Compound & Symmetry & Case & Method & Remark & Result \\
\hline
(11$\bar{2}$0) rhombohedral CdPbTe$_{2}$ surface & #166 & film thickness 6.6 Å & PBEsol & - & IP 4.60 eV \\
trigonal ordered Cd$_{0.5}$Hg$_{0.5}$Te & #156 & Au atom occupying a Hg lattice site, 1-in-9 replacement & r²SCAN & - & ΔE$_{sub}$ 0.78 eV \\
SnGeSi2O8 & C2 & - & PBE & - & volume 16.5 Å^3/atom \\
monoclinic Cu$_{7}$InO$_{4}$ & #12 & neutral Cu monovacancy (site 2 of 4), 24-atom host supercell, chemical potentials taken from the elemental phases & RPBE & doubtful: it includes the strain energy of another functional's geometry & defect formation energy -0.23 eV \\
triclinic Na$_{8}$TeSeO$_{10}$ & #1 & - & MACE-MPA-0 (machine-learned potential) & doubtful: the cell and its end members may not have kept one structure & ΔH$_{mix}$ relative to Na$_{4}$TeO$_{5}$ (P$\bar{1}$) and Na$_{4}$SeO$_{5}$ (P$\bar{1}$) 9.631 meV per atom \\
(110) tetragonal Li$_{3}$Cl$_{2}$I surface & #139 & film thickness 13.7 Å & PET-OMAD-S (machine-learned potential) & - & surface energy 0.03 J m-2 \\
trigonal ordered Hf$_{1.5}$Zr$_{1.5}$C$_{2}$N & #150 & - & PET-MAD-S 1.6 (machine-learned potential) & - & volume 12.5 Å^3/atom \\
trigonal PtK$_{2}$F$_{6}$ & #147 & neutral F self-interstitial, 27-atom host supercell, chemical potentials taken from the elemental phases & WC & doubtful: it includes the strain energy of another functional's geometry & defect formation energy 0.60 eV \\